Simulation summary

formula; symmetry; system; functional; remark; result
cubic BAs; F4̄3m; (111)[112̄] shear at a constant hydrostatic pressure of 8 GPa, other stress components relaxed, stress and strain relative to the hydrostatic state; DFT (r2SCAN); on a k-mesh that may miss the band edges; "calculated band-gap energy under 17.5% shear deformation 0.00 eV; calculated band-gap energy under 21% shear deformation 0.00 eV; calculated band-gap energy under 24.5% shear deformation 0.00 eV; calculated band-gap energy under 28% shear deformation 0.00 eV; calculated band-gap energy under 31.5% shear deformation 0.00 eV; calculated band-gap energy under 35% shear deformation 0.00 eV"
cubic GaSb; F4̄3m; stretched along [111] with all other stress components relaxed to a constant 2 GPa hydrostatic tension, stress and strain in excess of their hydrostatic values; DFT (r2SCAN); on a k-mesh that may miss the band edges; "calculated Eg at 0% strain in tension 0.00 eV; calculated Eg at 1% strain in tension 0.00 eV; calculated Eg at 2.5% strain in tension 0.00 eV; calculated Eg at 5% strain in tension 0.00 eV; calculated Eg at 7.5% strain in tension 0.00 eV; calculated Eg at 10% strain in tension 0.00 eV"
cubic BeTe; F4̄3m; decohesion between adjacent (100) planes, split across an interplanar gap of 1.42 Å, exposing beryllium on one face and tellurium on the opposite face; DFT (r2SCAN); "may depend on the slab's thickness; on a k-mesh that may miss the band edges"; calculated electronic band gap (cleaved without relaxation, surfaces far apart) 0.00 eV